Computed values

Compound; Symmetry; Method; Remark; Result
vertical Sb2Te3/BiOBr heterostructure of monolayers; -; r2SCAN+rVV10 with HSE06 band edges; -; electron barrier from the lower sheet into the upper 0.390 eV
Mg2ZnO3; P-3m1, trigonal; r²SCAN; -; bulk modulus 175 GPa
Ba2Nb5O9(001)/α-W(100); -; r2SCAN+rVV10; -; "work of separation 2.70 J/m²; shortest distance across 2.10 Å; contact potential -1.14 eV"
V3Sb(100)/MgAg(100); -; r2SCAN+rVV10; -; "work of separation 2.27 J/m²; shortest distance across 2.49 Å; contact potential -0.755 eV"
AlSb(110)/RbSmSe2(10-14) interface; -; r2SCAN+rVV10 with HSE06 band edges; 4f levels left out; "valence offset (film less substrate) 1.17 eV; conduction offset (film less substrate) 0.214 eV"
KBiS2(10-14)/InP(100) interface, fit 2; -; r2SCAN+rVV10 with HSE06 band edges; -; "valence offset (film less substrate) -1.23 eV; conduction offset (film less substrate) -0.921 eV"
VN(100)/CsS(101); -; r2SCAN+rVV10; this method failed a lab check: work of separation; work of separation 0.510 J/m²
vertical BN/MoO3 heterostructure of monolayers; -; HSE06 with r2SCAN's spin-orbit shift; unreliable, as it has next to no gap; "calculated lower sheet's gap 3.04 eV; calculated upper sheet's gap 5.65 eV"
Nb4AlC3(0001)/CuInO2(11-20); -; r2SCAN+rVV10; -; "shortest distance across 2.05 Å; interface dipole 0.753 eV"
CaMg2Sb2(10-11)/SrMg2Bi2(10-11); -; r2SCAN+rVV10; -; "work of separation 1.06 J/m²; shortest distance across 2.83 Å; interface dipole 0.0442 eV"
PbTe(100)/Rb2SnCl6(100); -; r2SCAN+rVV10; -; "work of separation 0.171 J/m²; shortest distance across 3.36 Å; interface dipole 0.264 eV"
Ni(001)/SnO2(101) stack; -; r2SCAN+rVV10; this method failed a lab check: a work of adhesion's change between two substrates; "work of separation 2.49 J/m²; work of adhesion (at most twice the metal's surface energy) 2.49 J/m²; contact angle 98.3 degrees"
MgF2(110)/HfSe2(0001); -; r2SCAN+rVV10; -; "work of separation 0.237 J/m²; shortest distance across 3.00 Å; interface dipole -0.0624 eV"
SrSb2O6(10-11)/Nb2O5(100) interface; -; r2SCAN+rVV10 with HSE06 band edges; -; "valence offset (film less substrate) -0.642 eV; conduction offset (film less substrate) 0.106 eV"
ZrTe2 contact to ML SnSe2; -; r2SCAN+rVV10 with HSE06 band edges; this method failed a lab check: a barrier's change between two contacts, against spectra; "electron barrier 0.222 eV; hole barrier 1.21 eV"
Ba(110)/Al-terminated LiAlO2(101) stack; -; r2SCAN+rVV10 with HSE06 band edges; -; electron barrier 2.36 eV
interface of InAlP (25% In) with GaAsP (50% P) on Al0.9375Ga0.0625P(110); -; HSE06 + SOC; -; "electron barrier from the first layer into the second 0.510 eV; hole barrier from the first layer into the second -0.658 eV; calculated first layer's gap 1.94 eV; calculated second layer's gap 1.79 eV"
Al(111)/Ti2AlN(0001); -; r2SCAN+rVV10; -; "work of separation 3.96 J/m²; shortest distance across 2.61 Å; contact potential -0.706 eV"
Ti(0001)/La2O3(0001) stack; -; r2SCAN+rVV10; this method failed a lab check: a work of adhesion's change between two substrates; "work of separation 2.14 J/m²; work of adhesion (at most twice the metal's surface energy) 2.14 J/m²; contact angle 96.4 degrees"
Cu3Ge(001)/Au(100), fit 3; -; r2SCAN+rVV10; -; "work of separation 2.23 J/m²; shortest distance across 2.47 Å; contact potential -0.496 eV"
PbF2(110)/Cu2O(110); -; r2SCAN+rVV10; -; shortest distance across 1.85 Å
Rh(111)/InS(010), fit 2; -; r2SCAN+rVV10; -; "shortest distance across 2.27 Å; interface dipole -0.0853 eV"
Pnma Ni2Si(001) on P2/c MgWO4(110); -; r2SCAN+rVV10 with HSE06 band edges; this method failed a lab check: a barrier's change between two metals on one substrate; "electron barrier 1.03 eV; hole barrier 3.78 eV"
SiSe2(110)/Si(100) interface; -; r2SCAN+rVV10 with HSE06 band edges; -; "valence offset (film less substrate) -1.90 eV; conduction offset (film less substrate) -0.362 eV"